DFT results

Sb<sub>3</sub>AlGa<sub>2</sub>P<sub>2</sub>As<sub>4</sub> (Cm)
functional: rev-vdW-DF2
alloy formation enthalpy from the Cm parent compounds Sb<sub>3</sub>Ga<sub>3</sub>P<sub>2</sub>As<sub>4</sub> and Sb<sub>3</sub>Al<sub>3</sub>P<sub>2</sub>As<sub>4</sub>: 2.060 meV atom⁻¹